DFT results

| Crystal | Space group | System | Method | Remark | Result |
|---|---|---|---|---|---|
| [Hf(C$_5$H$_7$O$_2$)(OH)(H$_2$O)$_4$]^2+ + C$_5$H$_8$O$_2$ <=> [Hf(C$_5$H$_7$O$_2$)$_2$(H$_2$O)$_4$]^2+ + H$_2$O (aqueous) | - | ligand, in any protonation state: acetylacetonate | ωB97M-V/SMD//B3LYP-D4 with no outer waters | not checked against measurements, and ωB97M-V/SMD's mean absolute error on binding constants is 9.3 log units | logarithmic equilibrium constant log K at 25 °C 5.5; standard Gibbs free energy change for the reaction at 25 °C -31.6 kJ mol⁻¹ |
| platinum (Pt) | Fm$\bar{3}$m, #225 | interstitial O at the dislocation whose line lies at 60° to its 1/2⟨110⟩ Burgers vector, 1/2⟨110⟩(111) slip system, dislocation line along ⟨110⟩, one defect every 8.3 Å along the dislocation | DFT (PBEsol) | - | O nearest-neighbour distance in bulk 1.97 Å; Löwdin partial charge of O in bulk material -0.63 e |
| monoclinic gallia | - | complex of a N substitutional on O and a S substitutional on O, charge 0, spin 1/2, on the O site with 3 Ga at a mean 1.91 Å and the O site with 3 Ga at a mean 1.87 Å, about C1 symmetry, nucleus: Ga with 4 O at 1.83 to 1.86 Å, 3.29 Å from the atom with the most spin | r²SCAN on HSE06 geometries | this charge is never the stable one; the sign means little, as η is near 1 | ⁶⁹Ga quadrupole coupling constant -14.3 MHz |
| N on O's site with added H near the interface of amorphous Al2O3 on β-Ga2O3(-201) | - | site 3.3 Å deep in the β-Ga$_2$O$_3$ layer from interface 1 | hybrid DFT (HSE06) | one site in one model; an unsure charge correction; the passivant doesn't stay bonded at the defect; its depth differs with its charge; not checked against measurements | energy gain on capture of a free H atom (positive if bound) without change of the charge state +4 4.10 eV |
| reaction SiBr$_4$(g) + SiH$_2$Cl$_2$(g) → SiHCl$_2$SiBr$_3$(g) + HBr(g) | - | - | ωB97X-D3(BJ) | - | Si–Br interatomic distance for the bond that reacts in the first reactant 2.18 Å; Mayer bond index for the Si-Br bond that reacts in the first reactant 1.26; q(Si) (Hirshfeld, reactant 1) 0.25 e; length of the reacting H–Si bond in the second reactant 1.47 Å; Mayer bond order in reactant 2 of the H–Si bond involved in the reaction 0.94 |
| monoclinic zirconium oxide | P2$_1$/c, #14 | Se substitutional on O, on O bonded to 4 Zr at 2.21 Å on average, magnetization 0 μB per cell at charge +6 and 1 μB per cell at charge +5, not the lowest-energy form at charge +6 | DD-r²SCAN | it has rearranged away from the named sites; one charge is never the lowest (negative U); an unsure charge correction; the carrier changes its orbital on the way; one vibration describes it poorly; the host also self-traps holes; such barriers missed their lab check, and real ones can be far lower | classical hole trapping barrier from configuration-coordinate potential energy curves, defect charge +5 before capture 0.25 eV; Marcus hole-capture barrier, q = +5 0.19 eV |
| gas-phase protolysis Ir(EtCp)(CO)2 + HI → IrI(CO)2 + EtCpH | - | EtCpH: 1-ethylcyclopentadiene | ωB97X-D3(BJ) | - | entropy change of the reaction at 298 K and 1 bar 48.2 J/(mol K); reaction zero-point energy change ΔE$_{ZPE}$ 9.5 kJ mol⁻¹ |
| N$_2$TaTi | I4$_1$/amd, #141 | Rh hopping between interstitial positions, ordered phase of the alloy | DFT (r2SCAN) | not checked against measurements | migration energy along [100] 1.01 eV; barrier to long-range 3D migration 1.17 eV; transition-state solution energy of Rh, highest saddle, vs. elemental bulk Rh 8.45 eV |
| wurtzite-structure Zn$_{0.67}$Mg$_{0.33}$O with 4.17% cation-site occupancy by silicon and 4.17% charge-compensating metal-site vacancies | - | zero external stress, random alloy modelled by one Zn$_{28}$Mg$_{16}$Si$_2$O$_{48}$ SQS | hybrid DFT (HSE06) | not checked against measurements | a lattice parameter 3.251 Å; lattice constant c 5.158 Å |
| bare InP(110) surface | - | reaction AlMe3 → AlMe2* + Me* (dissociative adsorption), lateral cell area of 1.47 nm² | r²SCAN+rVV10 | - | ZPE contribution to the surface reaction barrier E$_a$, referenced to the adsorbed reactant -0.01 eV; zero-point energy correction to the transition-state energy relative to the separated reactants 0.06 eV; ΔE$_{ZPE}$ of adsorption, prior to reaction 0.08 eV; ZPE correction to the reaction energy, separated reactants → product 0.06 eV |
| aluminum nitride (AlN) | - | S substitutional on N, charge 0, spin 1/2, about Cs symmetry, nucleus: Al with 4 N at 1.90 to 1.93 Å, 2.66 Å from the atom with the most spin, mean of 2 alike | r²SCAN on HSE06 geometries | - | ²⁷Al quadrupolar coupling constant 2.05 MHz; net spin within the atom's Voronoi cell 0.112 electrons |
| 4H-silicon carbide | P6$_3$mc, #186 | complex of a Be substitutional on Si and a Ti substitutional on Si, most stable geometry for each charge state | DD-r²SCAN | the spin is unsure; not checked against measurements | (0/-) acceptor level above the valence band 0.60 eV; ∂(ε(0/-1) − E$_{VBM}$)/∂P 4 meV/GPa; d(E$_C$ − E$_T$)/dp, 0/-1 level -1 meV/GPa |
| CHF$_3$ on the (0001) surface of θ-TaN with a full NH layer in the positions of the next N | - | molecularly adsorbed at 1.12 per nm² | r²SCAN+rVV10 | an idealized termination | adsorbate charge state from Bader charge analysis (net charge, electron gain negative) -0.03 e; adsorbate-induced work function change 0.70 eV |
| antipolar Pbca-HfO$_2$ with 6.25% of the host cations replaced by magnesium and 3.12% of the oxygen sites left vacant to compensate | - | polar-phase (001) in-plane lattice, ε$_∥$ = -2%, this phase in its lowest-energy epitaxial orientation, single quasirandom Hf$_{30}$Mg$_2$O$_{62}$ supercell | DFT (PBEsol) | not checked against measurements | ΔE relative to the polar Pca2_1 film -40.7 meV per formula unit |
| reaction Al(CH$_3$)$_3$* + Ti(CH$_3$)Cl$_3$* → Al(CH$_3$)$_3$Cl* + Ti(CH$_3$)Cl$_2$* on the Al-terminated Al$_3$Ti(110) surface | - | - | harmonic transition-state theory on r²SCAN+rVV10//rev-vdW-DF2 | the same calculation in rev-vdW-DF2 missed its lab check on barriers; may include the slab's own magnetism; the program warned about an electronic state; only an estimate, as no saddle converged; further bonds break past the saddle | lg(k$_{rev}$/s⁻¹) at 300 °C, site-normalised, unit coverages 5.1 |
| SiBr$_3$Cl* dissociation into SiBr$_3$* + Cl* on ScSi(010) (Sc/Si termination, c < a < b setting) | - | - | rev-vdW-DF2 | not checked against measurements | reaction energy with each species adsorbed separately -1.25 eV |